DFT results

K2LiTiCl6 (P-3m1); r²SCAN; total magnetic moment per atom: 0.10 μB/atom